First-principles data

According to DFT-r2SCAN, monoclinic CsFeSe2 (space group C2) has an enthalpy of formation of -0.86 eV/atom.
At the DFT-r2SCAN level, orthorhombic SrBeO2 (space group Cmce) shows an enthalpy of formation of -2.98 eV/atom.
At the DFT-HSE06 level, TlAuI2 (space group C2/m) shows an enthalpy of formation of -0.43 eV/atom.
At the DFT-r2SCAN level, NbWC (space group P4/nmm) shows an enthalpy of formation of -0.39 eV/atom.